With ωB97X-D3(BJ), we obtain for the gas-phase reaction SiCl3(CH2CH2CH3) + cyclo[NHSiH2NHSiH2] → SiCl2(CH2CH2CH3)(cyclo[NSiH2NHSiH2]) + HCl (second reactant: a molecular model of a silazane ring of two Si; surface modeled: silicon nitride) (remark: a structure keeps a stray imaginary mode) a second reactant's reacting H–N bond length of 1.00 Å and a H–N Mayer bond order in the second reactant (reacting bond) of 0.96.
Calculations on the gas-phase reaction Ru(C2H5)Cp(CO)2 + cyclo[NHSiH2NHSiH2] → Ru(cyclo[NSiH2NHSiH2])Cp(CO)2 + C2H6 (second reactant: a molecular model of a silazane ring of two Si; surface modeled: silicon nitride) with ωB97X-D3(BJ) (remark: a structure keeps a stray imaginary mode) yield a second reactant's reacting H–N bond length of 1.00 Å and a H–N Mayer bond order in the second reactant (reacting bond) of 0.96.
Calculations on the transition state of the gas-phase reaction MoO2Br2 + Si(NH2)(OSiH3)3 → MoO(NHSi(OSiH3)3)(OH)Br2 (singlet path; second reactant: a molecular model of an amino group on oxide; surface modeled: silicon oxynitride) with ωB97X-D3(BJ) (remark: another of the model's groups binds in the highest saddle, which may lie too low) yield a H-N distance (breaking bond) of 1.42 Å, a Mayer bond order for the H-N bond being cleaved of 0.26, an incipient Mo–N bond distance of 2.19 Å, a Mayer's bond order for the nascent molybdenum-nitrogen bond of 0.69, an incipient H–O bond distance of 1.12 Å and a Mayer's bond order for the nascent hydrogen-oxygen bond of 0.61.
Calculations on the reactant complex of the gas-phase reaction Si(CH3)3(N(CH3)2) + Si(OH)(NH2)3 → Si(CH3)3(OSi(NH2)3) + HN(CH3)2 (singlet; second reactant: a molecular model of a silanol on nitride; surface modeled: silicon nitride) with ωB97X-D3(BJ) yield a H-N internuclear distance for the bond formed in going from reactants to products of 1.84 Å and a Mayer bond order of the H–N bond formed in the reaction of 0.07.
With ωB97X-D3(BJ), we obtain for the transition-state structure for vapor-phase formation of H2 and Si(OSiH3)3(NHC6H5) from C6H5NH2 and SiH(OSiH3)3 (singlet path; second reactant: a molecular model of a hydride; surface modeled: silica) a H-N distance (breaking bond) of 1.12 Å, a Mayer bond order for the H-N bond being cleaved of 0.61, a Si-H distance (breaking bond) of 2.20 Å, a Mayer bond order for the Si-H bond being cleaved of 0.25, an incipient H–H bond length of 1.31 Å and a forming-bond H-H bond order (Mayer) of 0.38.
Calculations on the transition state of the gas-phase reaction Ru(C6H6) + Si(NH2)4 → RuH(NHSi(NH2)3)(C6H6) (triplet path; second reactant: a molecular model of an amino group; surface modeled: silicon nitride) with ωB97X-D3(BJ) (remark: another of the model's groups binds in the highest saddle, which may lie too low) yield a H-N distance (breaking bond) of 1.50 Å, a Mayer bond order for the H-N bond being cleaved of 0.35, an incipient Ru–H bond distance of 1.66 Å, a Mayer's bond order for the nascent ruthenium-hydrogen bond of 0.61, an incipient Ru–N bond distance of 2.03 Å and a Mayer's bond order for the nascent ruthenium-nitrogen bond of 0.56.
With ωB97X-D3(BJ), we obtain for the gas-phase reaction MoO2Br2 + cyclo[NHSiH2NHSiH2] → MoO(cyclo[NSiH2NHSiH2])(OH)Br2 (second reactant: a molecular model of a silazane ring of two Si; surface modeled: silicon nitride) a r_H–N (broken bond, product geometry) of 4.10 Å, a BO_Mayer(H–N) of the broken bond in the product of 0.00, a d(Mo–N) of the new bond in the product of 1.87 Å, a MBO(Mo–N) for the new bond in the product of 1.16, a d(H–O) of the new bond in the product of 0.97 Å and a MBO(H–O) for the new bond in the product of 0.93.
Calculations on the prereaction complex for the addition WOCl4(g) + N2H4(g) → W(NH2NH)(OH)Cl4(g) (spin-zero state) with ωB97X-D3(BJ) yield a length of the H–N bond that is cleaved in the reaction of 1.02 Å, a Mayer bond index of the H-N bond that the reaction cleaves of 0.97, a W-N internuclear distance for the bond formed in going from reactants to products of 2.26 Å, a Mayer bond order of the W–N bond formed in the reaction of 0.56, a H-O internuclear distance for the bond formed in going from reactants to products of 2.45 Å and a Mayer bond order of the H–O bond formed in the reaction of 0.00.
Calculations on the gas-phase reaction RuO4 + cyclo[NHSiH2NHSiH2] → RuO3(cyclo[NSiH2NHSiH2])(OH) (second reactant: a molecular model of a silazane ring of two Si; surface modeled: silicon nitride) with ωB97X-D3(BJ) (remark: a structure keeps a stray imaginary mode) yield a second reactant's reacting H–N bond length of 1.00 Å and a H–N Mayer bond order in the second reactant (reacting bond) of 0.96.
Calculations on the gas-phase reaction Ru(tmm)(CO)2 + SiH3NHSiH3 → RuH(N(SiH3)2)(tmm)(CO)2 (second reactant: a molecular model of an imide bridge; surface modeled: silicon nitride; tmm: trimethylenemethane) with ωB97X-D3(BJ) (remark: a species has a lower, rearranged form; a species is a high-lying triplet, not what would really form) yield a r_H–N (broken bond, product geometry) of 2.96 Å, a BO_Mayer(H–N) of the broken bond in the product of 0.00, a d(Ru–H) of the new bond in the product of 1.60 Å, a MBO(Ru–H) for the new bond in the product of 0.84, a d(Ru–N) of the new bond in the product of 2.03 Å and a MBO(Ru–N) for the new bond in the product of 0.76.
With ωB97X-D3(BJ), we obtain for the prereaction complex for the addition WOF4(g) + N2H4(g) → W(NH2NH)(OH)F4(g) (spin-zero state) a length of the H–N bond that is cleaved in the reaction of 1.02 Å, a Mayer bond index of the H-N bond that the reaction cleaves of 0.98, a W-N internuclear distance for the bond formed in going from reactants to products of 2.23 Å, a Mayer bond order of the W–N bond formed in the reaction of 0.59, a H-O internuclear distance for the bond formed in going from reactants to products of 2.42 Å and a Mayer bond order of the H–O bond formed in the reaction of 0.00.
Calculations on the transition state of the gas-phase reaction HN(CH3)2 + SiCl(OSiH3)3 → HCl + Si(OSiH3)3(N(CH3)2) (singlet path, step 2 of 2; second reactant: a molecular model of a chloride; surface modeled: silica) with ωB97X-D3(BJ) yield a length of the H–N bond that is cleaved in the reaction of 1.43 Å, a Mayer bond index of the H-N bond that the reaction cleaves of 0.24, a length of the Si–Cl bond that is cleaved in the reaction of 3.66 Å, a Mayer bond index of the Si-Cl bond that the reaction cleaves of 0.07, a H-Cl internuclear distance for the bond formed in going from reactants to products of 1.44 Å and a Mayer bond order of the H–Cl bond formed in the reaction of 0.73.